Simulation summary

Calculations on an O atom (bonded to 1 In and 2 Ga; 3.76 Å from the defect) at an O vacancy (charge 0; the missing O was bonded to 1 In and 2 Ga; nearest metals Ga at 1.7 Å, In at 1.8 Å, Ga at 2.4 Å, Ga at 3.4 Å and Ga at 3.4 Å) in amorphous In-Ga oxide (In:Ga = 1:2) with HSE06 on r2SCAN geometries (remark: such values missed their lab check; a learned potential made the glass; it may ionize in a larger cell) yield a ¹⁷O quadrupolar coupling constant C_Q of 5.52 MHz.

Calculations on Zn diffusion along the [1-210] symmetric tilt boundary with a (10-13) boundary plane in hcp Ru with DFT-r2SCAN (remark: this method missed its lab check) yield an energy of substitutional Zn relative to the lowest-energy Zn configuration there of 0.00 eV and an energy of the Zn_Ru–V_Ru pair relative to the most stable Zn state there of 1.79 eV.

Calculations on the complex formed by Si incorporated on the Hf sublattice and C incorporated on the O sublattice (Si_Hf–C_O) in HfZrO4 [Pc] (polar orthorhombic phase, Hf and Zr in alternate (001) planes, charge -1, spin 1/2, on the O site with 2 Hf and 2 Zr at a mean 2.19 Å, about C1 symmetry, nucleus: O with 2 Zr at 2.12 to 2.26 Å and 2 Hf at 2.15 to 2.29 Å, 2.79 Å from the atom with the most spin) with DFT-HSE06 (remark: this charge is never the stable one) yield a ¹⁷O principal hyperfine coupling constant (smallest in magnitude) of -5.31 MHz, an intermediate-magnitude principal value of the ¹⁷O hyperfine tensor of -5.49 MHz, a largest-magnitude principal value of the ¹⁷O hyperfine tensor of -17.1 MHz and a core-polarisation term of the isotropic ¹⁷O HFCC of 2.73 MHz.

Calculations on a surface Ta atom (bonded to 5 O, and to N of the adsorbate; 3.7 Å below the adsorbate-free surface's top heavy atom) beside intact adsorbed SiMe3(NMe2) on amorphous Ta2O5 with 4.7 OH per nm² (coverage 0.79 per nm²) with PBEsol ΔSCF on r2SCAN+rVV10 geometries (remark: its lab check passed, but had no case like this; one small patch, and a learned potential made the glass; the surface is metastable, as it has a lower form; its calibration, in a metal, may not carry over; at best metastable, as a reacted form is lower; less sure for a transition metal in a compound) yield a Ta 4f7/2 BE (vs. E_vac of the adsorbate-free surface, one-point calibration to experiment) of 30.20 eV.

Calculations on the reaction Co(Me-amd)* → Co* + Me-amd* on Co/Si-terminated CoSi2(110) (Me-amd: N,N'-dimethylacetamidinate) with optB88-vdW//rev-vdW-DF2 (remark: this method puts whole depositions too far uphill) yield a reaction energy relative to isolated adsorbed species, without coadsorbate interactions of -0.50 eV.

Calculations on the reaction Co(CH3CH(CH2)CH3)(tmeda)Cl* → Co(tmeda)Cl* + CH3CH(CH2)CH3* on Al/Co-terminated CoAl(110) (tmeda: tetramethylethylenediamine) with harmonic transition-state theory on r2SCAN+rVV10//rev-vdW-DF2 (remark: the same calculation in rev-vdW-DF2 missed its lab check on barriers; a bond is so stretched that an adsorbate may be little more than its pieces; the energy of spin polarization is rev-vdW-DF2's; may be too high, as its change with spin is borrowed; no saddle was found on the path; the slab's lower magnetic state isn't used; further bonds break past the saddle) yield a log10 of the forward rate constant in s⁻¹ at 200 °C of 13.0, a log10 of the forward rate constant in s⁻¹ at 300 °C of 13.1 and a log10 of the forward rate constant in s⁻¹ at 400 °C of 13.1.

Calculations on rutile-phase GeO2 (space group P42/mnm) with 2.08% of the Ge atoms replaced by Sb (7.5×10²⁰ cm⁻³) (periodic neutral impurities, r2SCAN lattice of the undoped host, spin-orbit coupling neglected) with DFT-r2SCAN (remark: the same calculation in HSE06 missed its lab check) yield a Burstein–Moss shift ΔE_BM (undoped host, rigid bands, same electron concentration) of 1.048 eV, an optical mass m_opt of the unperturbed host bands filled to the same electron concentration of 0.412 m0 and an unscreened plasma energy of the undoped host in the rigid-band approximation at the same electron concentration of 1.58 eV.

With r2SCAN+rVV10, we obtain for the reaction Ge-Ge + HCl → Ge-Cl + H-Ge of one molecule with one Ge-Ge bond in a-GeSe (at one 2.52 Å bond picked as typical, with the attacked Ge bonded to 4 Ge, and the leaving Ge to 2 Se and 2 Ge at angles of 85°, 114° and 120° to the bond) (remark: this method missed its lab check on reaction energies; a learned potential made the glass; other bonds change too) a ΔG_rxn (25 °C, each gas at 1 bar) of 1.78 eV, a ΔG_rxn (400 °C, each gas at 1 bar) of 2.36 eV and a ΔG_rxn (900 °C, each gas at 1 bar) of 3.10 eV.

With DFT-r2SCAN, we obtain for an O atom (bonded to 1 Ga and 2 Zn; to 1 In, 1 Ga and 2 Zn without the defect; 2.75 Å from the defect) at an O vacancy (charge +2; the missing O was bonded to 1 In and 2 Zn; nearest metals Zn at 2.0 Å, Zn at 2.4 Å, In at 2.7 Å, Ga at 3.1 Å and Ga at 3.5 Å) in a-InGaZnO (In:Ga:Zn = 1:1:2) (remark: such values missed their lab check; a learned potential made the glass) a ¹⁷O quadrupolar coupling constant C_Q of 3.17 MHz and an electric field gradient asymmetry parameter of 0.69.

Calculations on an O atom (bonded to 2 In and 1 Ga; 3.29 Å from the defect) at an O vacancy holding two H (charge +2; as one H on metal and a hydroxyl; the missing O was bonded to 2 In and 1 Ga; nearest metals Ga at 1.9 Å, In at 2.2 Å, In at 2.2 Å, In at 3.4 Å and In at 3.7 Å) in amorphous In-Ga oxide (In:Ga = 2:1) with HSE06 on r2SCAN geometries (remark: such values missed their lab check; a learned potential made the glass) yield a ¹⁷O quadrupolar coupling constant C_Q of -4.95 MHz.

Calculations on Rh(CO)2(ads) on (Al,Rh)-terminated RhAl(110) with preadsorbed Al (11.9 nm⁻²) (periodic surface cell of 1.01 square nanometres) with optB88-vdW//rev-vdW-DF2 (remark: the same calculation in rev-vdW-DF2 missed its lab check on clean surfaces) yield a formation energy (reference phases: Rh(s), CH4(g), H2O(g), H2(g)) of 1.73 eV and a shift in adsorption energy vs. the clean surface (positive if weaker) of -0.33 eV.

With r2SCAN+rVV10, we obtain for a single O atom with free-standing graphene containing one Stone-Wales defect (remark: r2SCAN+rVV10 missed the one such barrier measured; bonds of the sheet break open) an energy of the membrane-crossing transition state relative to the separated atom and sheet of -1.15 eV, a through-sheet TS energy relative to ½ O2 of 1.66 eV and a penetration TS energy referenced to an adatom on the defect-free sheet of 0.65 eV.

Calculations on the clean NiAl(110) surface with an adsorbed W_6 cluster (no chemical reaction with the support) with r2SCAN+rVV10 (remark: this method missed its lab check; a larger cell may hold a lower, longer shape) yield a relative energy of the upright or heaped isomer with respect to the flat-lying isomer of 0.12 eV.

Calculations on Ta/N co-substituted polar orthorhombic Hf0.5Zr0.5O2, Ta at 12.5% of the cation sublattice and N at 6.25% of the anion sublattice (stress-free cell, one SQS of composition Hf14Zr14Ta4O60N4, uniform +P to -P reversal, polar ↔ spacer layers) with DFT-r2SCAN (remark: not checked against measurements; another path to the same state is lower) yield a ferroelectric switching energy barrier of 69.6 meV per formula unit.

With PBE0-D3(BJ)//ωB97X-D3(BJ), we obtain for gaseous W(CO)2 (name: dicarbonyltungsten) an electron affinity (adiabatic) of 1.60 eV.

With r2SCAN molecular dynamics, we obtain for the recoil ejection of SiBr from the surface of Br-passivated 2×1 Si(100) surface with each dimer atom capped by a single Br (single trajectory, recoil energy 17.36 eV, whole SiBr group kicked along the outward surface normal, 3 Si–Si bonds to the surface, group's Si atom 2.10 Å below the topmost atom, 1.18 nm² cell, 0 K) a surface-normal KE of SiBr at 9.39 fs of 16.40 eV, a surface-normal KE of SiBr at 19.23 fs of 14.27 eV, a surface-normal KE of SiBr at 29.38 fs of 12.01 eV, a surface-normal KE of SiBr at 39.95 fs of 10.84 eV, a surface-normal KE of SiBr at 52.88 fs of 9.91 eV and a surface-normal KE of SiBr at 64.61 fs of 9.17 eV.

With rev-vdW-DF2, we obtain for (CH3)2NNH2 adsorbed on PF3-precovered Ir(111) with 2.9 PF3 per nm² (periodic surface cell of 1.03 square nanometres) a q_Bader(ads) of 0.37 e, a work function change upon adsorption, ΔΦ of -1.14 eV and a highest adsorbate normal-mode frequency (harmonic approximation) of 3383 cm⁻¹.

Calculations on the recoil ejection of HfF from the surface of (001)-oriented fluorinated monoclinic HfO2 with 7.6 bridging F per nm² (14.26 eV recoil along the outward surface normal applied to HfF as a unit, bridging ligands included, 4 Hf-O, 1 Hf-F and 1 F-Hf surface bonds, Hf 1.13 Å beneath the topmost atom, 1.06 nm² supercell, T = 0 K, single MD trajectory, fragment taken as the kicked atoms with any ligands carried along, less any that detached) with r2SCAN molecular dynamics (remark: may be off, as the trajectory didn't conserve energy well) yield a maximum backward pull on the departing fragment of 6.47 eV/Å and a height gained by the departing fragment at the maximum pull-back force of 2.15 Å.

Calculations on an In atom (with a share of the trapped electrons; neighbours O at 2.15, 2.18, 2.24, 2.27 and 2.30 Å; nearest metal In at 2.86 Å; 3.89 Å from the defect) at interstitial H (charge -1; as a hydroxyl; nearest metals Zn at 2.4 Å, In at 2.6 Å, In at 2.7 Å, In at 3.0 Å and In at 3.3 Å) in a-InGaZnO (In:Ga:Zn = 4:1:1) with LAK ΔSCF on r2SCAN geometries (remark: not checked against measurements; a learned potential made the glass; metals trap two of the electrons, and in HSE06 such forms are almost never as stable as charge +1; includes a lasting rearrangement of the glass; without the cell's charged background, about 0.2 eV higher per unit of positive charge) yield an In 3d core-level shift (CLS) from the mean In binding energy in the pristine film of -0.36 eV.

With r2SCAN-D4//rev-vdW-DF2, we obtain for gaseous InC6H13O3 in the saturated vapor over solid In2(C4H7O3)2(Me)4 (C4H7O3 has SMILES COC(=O)C(C)[O-]) (molecular crystal, space group P1, 1 formula unit per primitive cell) (remark: the same calculation in rev-vdW-DF2 missed its lab check on differences between like compounds; melting and decomposition are ignored; this method overstates metal-organics' vapor pressures, on average over tenfold; a very soft mode may overstate the entropy and pressure) a mole fraction at the temperature giving a vapor pressure of 1 Torr of 5e-07.

Calculations on the third transition state in the aqueous cleavage of the Mo-N bond of MoO2(OH)-NHMoO2OH (a cluster model of the oxidised surface of a nitride of Mo) by HO2⁻ (keeping its O-O bond) (3 further explicit waters, etchant at 1 mol/L, a path on which the metal first binds the new group; at this point: Mo-N breaks) with B3LYP-D4/C-PCM yield a Mo–N_LG distance (LG: leaving group) of 3.295 Å and an imaginary frequency (absolute value) of 59 cm⁻¹.

With DFT-r2SCAN, we obtain for In on Ga's site in zinc-blende GaP [F-43m] (charge 0, atom: P with 3 Ga at 2.35 Å and 1 In at 2.50 Å, 2.5 Å from the defect) a net Bader charge on P in the ground state of -0.83 e and a Δq_Bader(P) relative to the pristine bulk of -0.03 e.

With TASK, we obtain for a single Ge vacancy in the near-interface region of GeO2 on (001)-oriented Ge (2.1 Å into the Ge from interface 1, Ge coordination 4) (remark: one site in one model; the defect moves or rebonds away from this site; includes a wider rearrangement of the stack; not converged with the cell's size; the same calculation in HSE06 missed its lab check) an E(0/-1) − E_V, with E_V of Ge of 0.12 eV and an E(-1/-2) − E_V, with E_V of Ge of 0.33 eV.

With DFT-PBEsol, we obtain for a periodically ordered alloy containing 1 S_Ge per 16 Ge lattice sites in Ge [Fd-3m] (charge-neutral Ge15S cell with R3m symmetry, under [111] uniaxial tensile stress, remaining stresses zero) a σ_true (tension, ε = 15%) of 9.61 GPa, a σ_true (tension, ε = 17.5%) of 9.91 GPa, a σ_true (tension, ε = 20%) of 10.0 GPa, a σ_true (tension, ε = 20.7%) of 9.97 GPa, a σ_true (tension, ε = 21.2%) of 9.93 GPa and a σ_true (tension, ε = 22.5%) of 9.63 GPa.

With RPBE//rev-vdW-DF2, we obtain for H2 adsorbed on the Al-terminated RuAl(100) surface pre-covered by 5.6 Cl nm⁻² (periodic surface cell of 1.07 square nanometres) (remark: the same calculation in rev-vdW-DF2 missed its lab check on clean surfaces; the search may have missed a lower arrangement of the layer) an energy of adsorption (negative = exothermic) of 0.02 eV and a shift in adsorption energy vs. the clean surface (positive if weaker) of 0.01 eV.

With LC-ωPBE-D3(BJ)/SMD//B3LYP-D4, we obtain for the aqueous cleavage of the In-Sb bond of In(OH)2(H2O)-SbH2 (a cluster model of InSb) by HBr (3 further explicit waters, etchant at 1 mol/L, its parts already together, an alternative to the lowest path found, a path on which the metal first binds the new group) (remark: this method missed its lab check; the metal has fewer neighbors than in many solids, so may react far more easily than its film; the metal may hold too few waters; ωB97M-V's barriers on metals are below measured ones) a largest free energy barrier at 25 °C measured from the reactants or any preceding minimum of 134.3 kJ mol⁻¹.

Calculations on the reaction O-WF5* + AcOH → O-WF4(OAc)* + HF (co-reactant's ligand exchange; following O-H* + WF6 → O-WF5* + HF; the grafted W is bonded to one O of the surface) on α-cristobalite SiO2(101) surface with 4.9 single silanol groups/nm² (computational cell spanning 1.63 nm^2) with r2SCAN+rVV10 (remark: so low a frequency is only rough) yield a lower bound on the imaginary frequency of the transition state of 122 cm⁻¹.

With r2SCAN+rVV10, we obtain for a near-interface Si dangling bond with three O back-bonds at SiO2/Si(001) (3.1 Å into the amorphous SiO2 from interface 1, total charge 0, reaction: Si• + HCl → Si-Cl + H) (remark: one path at one site in one model; not checked against measurements) a forward activation energy of 0.46 eV, a backward barrier of 0.75 eV and an energy of reaction (final minus initial state) of -0.29 eV.

With DD-PBE0 on HSE06 geometries, we obtain for Mo on Sn's site in rutile SnO2 [P42/mnm] (charge 0, spin 1, about C2h symmetry, nucleus: Sn with 6 O at 2.06 to 2.09 Å, 3.72 Å from the atom with the most spin, mean of 4 alike) a ∫(ρ↑ − ρ↓) dV over the atom's Voronoi cell of 0.005 electrons.

With rev-vdW-DF2, we obtain for an ordered monolayer of the phosphonic acid C6H7O3P (R-PO(OH)2 → RPO3* + H2, R = phenyl) on clean Au(111) (2-molecule cell, 3.92 molecules/nm²) (remark: this kind of calculation missed its lab check; without the herringbone reconstruction) a SAM thickness (uncoated surface's top atom to molecules' top atom, H atoms excluded) of 7.1 Å.

Calculations on La incorporated on the Al sublattice (La_Al) in Al4Sb3As [P-43m] (ordered phase of the alloy) with r2SCAN+rVV10 yield a nearest-neighbor La-As distance (charge state +1) of 2.83 Å, a La off-site displacement, q = +1 of 1.08 Å, a nearest-neighbor La-As distance (charge state 0) of 2.84 Å and a La off-site displacement, q = 0 of 1.16 Å.

With LAK on r2SCAN geometries, we obtain for Zr-doped MgZnO2 (Pmc2₁), 6.25% Zr_Mg, 1.3×10²¹ cm⁻³ (ordered alloy, periodically repeated neutral dopants, lattice constants fixed at the undoped r2SCAN values, no SOC) (remark: not checked against measurements) a n/N_D of 2.